According to r2SCAN, a neutral vacancy on the gallium sublattice (V_Ga) (site 3 of 3) in ordered In0.4Ga0.6P0.6As0.4 (R3m) (40-atom host supercell) has a calculated maximum bandgap in the neighbourhood of the Fermi energy of 0.686 eV and a calculated E_LUMO − E_HOMO of 0.000 eV.
According to vdW-DF3-opt1, Sr3AlO4H (I4/mcm) has a calculated maximum bandgap in the neighbourhood of the Fermi energy of 4.588 eV and a calculated E_LUMO − E_HOMO of 4.588 eV.
At the MN15-L level, Ca2MgS3 (P-3m1) shows a calculated maximum bandgap in the neighbourhood of the Fermi energy of 3.189 eV and a calculated E_LUMO − E_HOMO of 3.189 eV.
According to HISS, ordered K0.5Na0.5LiS (P4mm) has a calculated maximum bandgap in the neighbourhood of the Fermi energy of 4.276 eV and a calculated E_LUMO − E_HOMO of 4.276 eV.
At the HSE06+SOC level, Li4CaSb2 (R-3m) shows a calculated maximum bandgap in the neighbourhood of the Fermi energy of 1.120 eV and a calculated E_LUMO − E_HOMO of 1.120 eV.
According to HSE06, GaAl3Sb4 (Pm) has a calculated maximum bandgap in the neighbourhood of the Fermi energy of 1.172 eV and a calculated E_LUMO − E_HOMO of 1.172 eV.
At the HSE06 level, Sb substituting for Ge in Sr3GeO (Pnma) (12.5% Sb) shows a calculated maximum bandgap in the neighbourhood of the Fermi energy of 0.607 eV and a calculated E_LUMO − E_HOMO of 0.000 eV.
At the HSE06 level, Cs3PdH5 (P4/mbm) shows a calculated maximum bandgap in the neighbourhood of the Fermi energy of 3.172 eV and a calculated E_LUMO − E_HOMO of 3.172 eV.
According to HSE06, GeBi2Te4 (R-3m) has a calculated maximum bandgap in the neighbourhood of the Fermi energy of 1.023 eV and a calculated E_LUMO − E_HOMO of 1.023 eV. Experimentally, GeBi2Te4 (R-3m) has a band gap of 0.2 eV (0 K).
According to r2SCAN0, MgTiF6 (Fm-3m) has a calculated maximum bandgap in the neighbourhood of the Fermi energy of 8.039 eV and a calculated E_LUMO − E_HOMO of 8.039 eV.
According to HSE06, a silver atom occupying a cadmium lattice site (Ag_Cd) in CdGeN2 (I-42d) (with 10% silver) (remark: doubtful) has a calculated maximum bandgap in the neighbourhood of the Fermi energy of 1.048 eV.
According to HSE12s, the neutral oxygen self-interstitial (O_i) in AgAlO2 (I-42d) (32-atom host supercell) has a calculated maximum bandgap in the neighbourhood of the Fermi energy of 1.738 eV and a calculated E_LUMO − E_HOMO of 0.995 eV. Experiment gives undoped AgAlO2 (β, cristobalite type) a band gap of 2.83 eV.
According to HSE06, a neutral vacancy on the antimony sublattice (V_Sb) (site 3 of 3) in In2GaAl3Sb6 (P1) (36-atom host supercell) has a calculated maximum bandgap in the neighbourhood of the Fermi energy of 0.231 eV and a calculated E_LUMO − E_HOMO of 0.000 eV.
At the r2SCANh level, a lutetium atom occupying a barium lattice site (Lu_Ba) in NiAs-type BaO (with 12.5% lutetium) (remark: doubtful: the k-mesh, or the interpolation on it, may be too coarse) shows a calculated maximum bandgap in the neighbourhood of the Fermi energy of 3.438 eV, a total spin moment m_s of the cell of 0.250 μ_B and a largest atomic spin magnetic moment of 0.009 μ_B. Experiment gives undoped BaO (Fm-3m) a band gap of 4.2 eV (single crystal).
At the LDA level, ordered ZnS0.25Se0.75 (I-42m) shows a calculated maximum bandgap in the neighbourhood of the Fermi energy of 1.231 eV and a calculated E_LUMO − E_HOMO of 1.231 eV.
According to DD-r2SCANH, Al2B5N7 (Cm) has a calculated maximum bandgap in the neighbourhood of the Fermi energy of 3.994 eV and a calculated E_LUMO − E_HOMO of 3.994 eV.